Computed values

Q³ α-cristobalite SiO₂(101) surface (4.9 SiOH nm⁻²), band of the O-C stretch of CH2 bonded to C and O (mixed with the skeletal bend at CH2 bonded to C and O; rock of CH2 bonded to C and O; the lower in wavenumber of 2 such; one mode per cell) at the reacting site after the step O-HfCl3* + glycol → O-HfCl2(OCH2CH2OH)* + HCl (earlier: HfCl4 binds at O-H and loses Cl as HCl), 1.6 nm² surface cell
functional: rev-vdW-DF2
remark: such values missed their lab check in r2SCAN+rVV10; the product may have lower forms
harmonic wavenumber: 994 cm-1